Calculated properties

Formula  Symmetry  System  Method  Remark  Result
Sn4S7Te  P3m1, trigonal  -  r²SCAN  -  density of states within about 0.4 eV of the Fermi energy 0.122 states/eV per atom
Sr2Sc2CAs2  P-6m2, hexagonal  -  r²SCAN  -  density of states within about 0.4 eV of the Fermi energy 0.353 states/eV per atom
TaMoS3Se  P3m1, trigonal  -  vdW-DF-C09  -  density of states within about 0.4 eV of the Fermi energy 0.353 states/eV per atom
C40 niobium disilicide  P6_222, hexagonal  tantalum-on-niobium substitution, x_Ta = 11.1%  GGA-PBEsol  -  density of states within about 0.4 eV of the Fermi energy 0.323 states/eV per atom
filled skutterudite LaRu4P12  -  neutral xenon at an interstitial site, 34 atoms/cell  GGA-PBEsol  -  density of states within about 0.4 eV of the Fermi energy 0.151 states/eV per atom
AlB2-type MgB2  P6/mmm  Cd substituting for Mg, 1 in 8  PBE+D3  -  density of states within about 0.4 eV of the Fermi energy 0.218 states/eV per atom
Sn6C5Ge  P3m1, trigonal  gallium-on-tin substitution (site 3 of 6), x_Ga = 16.7%  rVV10  -  density of states within about 0.4 eV of the Fermi energy 0.112 states/eV per atom
In2PSb  R3m, rhombohedral  tin-on-indium substitution (next to 1 P and 3 Sb), x_Sn = 7.14%  GGA-PBEsol  -  density of states within about 0.4 eV of the Fermi energy 0.120 states/eV per atom
GaAlNAs  Pmm2, orthorhombic  carbon-on-nitrogen substitution, x_C = 12.5%  GGA-PBE  -  density of states within about 0.4 eV of the Fermi energy 0.176 states/eV per atom
Fe5Co3  Im-3m  Ni substituting for Co, 1 in 12  AM05  -  density of states within about 0.4 eV of the Fermi energy 0.750 states/eV per atom; electron spin polarization in an energy window around EF -45.73 %; total magnetic moment per cell 71.9 Bohr magnetons; max. atomic spin moment ms 2.640 Bohr magnetons
Ti6Ni16Ge7  Fm-3m, cubic  neutral vacancy on the germanium sublattice (site 2 of 2), 29 atoms/cell  r²SCAN  -  density of states within about 0.4 eV of the Fermi energy 0.686 states/eV per atom
Heusler NbNi2Al  -  zirconium-on-niobium substitution, 1 out of 8  WC  -  density of states within about 0.4 eV of the Fermi energy 0.701 states/eV per atom
PtZn2  Fm-3m, cubic  -  GGA-PBE  -  density of states within about 0.4 eV of the Fermi energy 0.313 states/eV per atom
Nb6AsP5  Imm2  -  GGA-PBEsol  -  density of states within about 0.4 eV of the Fermi energy 0.264 states/eV per atom
Te  P4/mmm  -  LDA (VWN)  -  density of states within about 0.4 eV of the Fermi energy 0.575 states/eV per atom
Hf2AlRu3  P-3m1, trigonal  -  GGA-PBEsol  -  density of states within about 0.4 eV of the Fermi energy 0.402 states/eV per atom; Hill-averaged shear modulus GH 100.9 GPa; Hill Young's modulus EH 262.2 GPa; highest Γ-point phonon frequency of the simulation cell 296.1 1/cm; directionally averaged bare plasma frequency 4.306 eV; Drude plasma frequency for light polarized in the basal plane 4.024 eV
HfZr  P-6m2, hexagonal  scandium-on-zirconium substitution, 1 out of 18  r²SCAN  -  density of states within about 0.4 eV of the Fermi energy 0.851 states/eV per atom
TaNbP2  Cm, monoclinic  neutral vacancy on the phosphorus sublattice (site 4 of 6), 36 atoms/cell  r²SCAN  -  density of states within about 0.4 eV of the Fermi energy 0.280 states/eV per atom
Ni6In2BiSb  Pmm2, orthorhombic  -  GGA-PBEsol  -  density of states within about 0.4 eV of the Fermi energy 0.585 states/eV per atom
WMn2Sn  Fm-3m, cubic  titanium-on-tungsten substitution, x_Ti = 25%  DFT-LDA  doubtful  density of states within about 0.4 eV of the Fermi energy 0.704 states/eV per atom; electron spin polarization in an energy window around EF -12.05 %
indium monosulfide  Fm-3m, cubic  -  AM05  -  density of states within about 0.4 eV of the Fermi energy 0.451 states/eV per atom
TiFe3N  Pm-3m, cubic  -  DFT-LDA  -  density of states within about 0.4 eV of the Fermi energy 0.908 states/eV per atom; electron spin polarization in an energy window around EF 6.63 %; max. atomic spin moment ms 0.195 Bohr magnetons
FeB-type zirconium monosilicide  -  neutral vacancy on the zirconium sublattice, 32 atoms/cell  r²SCAN  -  density of states within about 0.4 eV of the Fermi energy 0.378 states/eV per atom
Hf5ZrAl2N2  Cm  -  GGA-PBE  -  density of states within about 0.4 eV of the Fermi energy 0.504 states/eV per atom